Hg<sub>8</sub>S<sub>6</sub>TeSe (space group Pm) by HSE06 => ΔH<sub>mix</sub> relative to Hg<sub>4</sub>S<sub>3</sub>Se (Pmn21) and Hg<sub>4</sub>S<sub>3</sub>Te (Pmn21) 1.933 meV/atom